First-principles data

Al2S2Se (space group Imm2) by GGA-PBEsol -> hole mass (harmonic mean over directions) 0.765 m_e, shear modulus (Hill average) 20.64 GPa, Young's modulus (Hill average) 51.29 GPa, Poisson's ratio (Hill average) 0.242, longitudinal speed of sound in a polycrystal 4.541 km/s
monoclinic Al2 Cu2 O1 S3 (space group Pm, No. 6) by r²SCAN (remark: doubtful) -> hole mass (harmonic mean over directions) 1.170 m_e
rhombohedral Be1 Cs4 Sb2 (space group R-3m, No. 166) by GGA-PBEsol -> hole mass (harmonic mean over directions) 1.139 m_e, shear modulus (Hill average) 4.90 GPa, Young's modulus (Hill average) 12.91 GPa, elastic constant C11 18.95 GPa, elastic constant C12 9.16 GPa
monoclinic Cd1 Mg2 S1 Te4 Zn2 (space group Cm, No. 8) by r²SCAN+rVV10 -> hole mass (harmonic mean over directions) 0.489 m_e, energy of mixing from CdZn4STe4 and CdMg4STe4 in the Imm2 structure 11.21 meV/atom
Zn5Se2Te3 (space group R3m) by r²SCAN -> hole mass (harmonic mean over directions) 0.274 m_e
orthorhombic Cd1 Cs2 La2 Te6 Zn1 (space group Amm2, No. 38) by r²SCAN -> hole mass (harmonic mean over directions) 0.528 m_e, highest zone-centre vibration of the computed cell 183.9 cm⁻¹, energy of mixing from CsLaCdTe3 and CsLaZnTe3 in the Cmcm structure 0.564 meV/atom
MgZn2In2O6 (space group R3m) by r²SCAN -> hole mass (harmonic mean over directions) 0.946 m_e
monoclinic Bi1 Ge2 In1 Se5 (space group Cm, No. 8) by r²SCAN -> hole mass (harmonic mean over directions) 0.279 m_e
orthorhombic Cd2 Mg2 S1 Te3 (space group Pmm2, No. 25) by GGA-PBEsol -> hole mass (harmonic mean over directions) 0.537 m_e, shear modulus (Hill average) 13.71 GPa, Young's modulus (Hill average) 37.12 GPa, Poisson's ratio (Hill average) 0.354, longitudinal speed of sound in a polycrystal 3.621 km/s
monoclinic Au1 Cd1 I3 (space group C2/m, No. 12) by r²SCAN+D3(BJ) (remark: doubtful) -> hole mass (harmonic mean over directions) 1.201 m_e
orthorhombic Cd1 Mg2 S2 Se2 Zn1 (space group Amm2, No. 38) by GGA-PBEsol -> hole mass (harmonic mean over directions) 0.432 m_e, shear modulus (Hill average) 18.67 GPa, Young's modulus (Hill average) 50.46 GPa, highest zone-centre vibration of the computed cell 347.2 cm⁻¹, energy of mixing from Mg2CdZnSe4 and Mg2CdZnS4 in the Amm2 structure 7.489 meV/atom, Poisson's ratio (Hill average) 0.351
rhombohedral Bi2 Pb1 S4 (space group R-3m, No. 166) by r²SCAN+rVV10+SOC -> hole mass (harmonic mean over directions) 0.378 m_e
orthorhombic Au3 P1 S4 (space group Pmn21, No. 31) by optB88-vdW -> hole mass (harmonic mean over directions) 2.087 m_e
KInCl4 (space group I-4) by GGA-PBEsol -> hole mass (harmonic mean over directions) 1.450 m_e
rhombohedral Al1 P1 S1 Zn1 (space group R3m, No. 160) by GGA-PBEsol -> hole mass (harmonic mean over directions) 0.359 m_e, shear modulus (Hill average) 40.49 GPa, Young's modulus (Hill average) 104.2 GPa, elastic constant C11 143.3 GPa, elastic constant C12 53.87 GPa
NaCu3TiS4 (space group P-43m) by r²SCAN -> hole mass (harmonic mean over directions) 0.821 m_e
Cd5SSe4 (space group I-4) by r²SCAN -> hole mass (harmonic mean over directions) 0.255 m_e, highest zone-centre vibration of the computed cell 262.1 cm⁻¹
Mg2CdZn2O5 (space group R3m) by r²SCAN -> hole mass (harmonic mean over directions) 1.175 m_e
triclinic Cl2 Hf1 S2 (space group P-1, No. 2) by LDA (remark: doubtful) -> hole mass (harmonic mean over directions) 2.263 m_e
Zn3Al2S5Se (space group R3) by GGA-PBEsol -> hole mass (harmonic mean over directions) 1.107 m_e, shear modulus (Hill average) 27.27 GPa, Young's modulus (Hill average) 69.56 GPa, elastic constant C11 81.57 GPa, elastic constant C12 32.53 GPa
triclinic Au1 Cl1 Se1 (space group P-1, No. 2) by r²SCAN+D3(BJ) (remark: doubtful) -> hole mass (harmonic mean over directions) 1.606 m_e
trigonal Cu2 Ge1 La6 Se14 Si1 (space group P3, No. 143) by r²SCAN -> hole mass (harmonic mean over directions) 0.921 m_e, highest zone-centre vibration of the computed cell 435.0 cm⁻¹, energy of mixing from La3CuSiSe7 and La3CuGeSe7 in the P63 structure 0.147 meV/atom
rhombohedral Mg3 Pb4 Se2 Te5 (space group R3m, No. 160) by GGA-PBEsol -> hole mass (harmonic mean over directions) 0.846 m_e
Cu2ZrSTe2 (space group C2/m) by r²SCAN -> hole mass (harmonic mean over directions) 0.334 m_e
tetragonal La1 Li1 O1 Se1 (space group P4/nmm, No. 129) by GGA-PBEsol -> hole mass (harmonic mean over directions) 0.583 m_e, shear modulus (Hill average) 39.69 GPa, Young's modulus (Hill average) 98.46 GPa, elastic constant C11 142.7 GPa, elastic constant C12 33.40 GPa
monoclinic Bi1 Ca2 P2 Pb2 Sb1 Sr2 (space group Cm, No. 8) by rMS-RPBEl (remark: doubtful) -> hole mass (harmonic mean over directions) 0.645 m_e
LiMgBO3 (space group P-1) by r²SCAN -> hole mass (harmonic mean over directions) 2.408 m_e
tetragonal Cu2 Hf1 Mg1 Te4 (space group I-42m, No. 121) by r²SCAN+rVV10 (remark: doubtful) -> hole mass (harmonic mean over directions) 0.946 m_e
rhombohedral I1 Li4 N1 (space group R-3m, No. 166) by LDA (remark: doubtful) -> hole mass (harmonic mean over directions) 0.881 m_e
tetragonal Mg1 Rb1 Sb1 (space group P4/nmm, No. 129) by GGA-PBEsol -> hole mass (harmonic mean over directions) 0.481 m_e, shear modulus (Hill average) 13.91 GPa, Young's modulus (Hill average) 34.53 GPa, elastic constant C11 52.11 GPa, elastic constant C12 7.77 GPa
triclinic Be2 Cd1 Se4 Te2 Zn3 (space group P1, No. 1) by GGA-PBEsol (remark: doubtful) -> hole mass (harmonic mean over directions) 0.267 m_e
orthorhombic Cd1 Cl1 I3 Rb2 (space group Immm, No. 71) by EV93 (remark: doubtful) -> hole mass (harmonic mean over directions) 1.516 m_e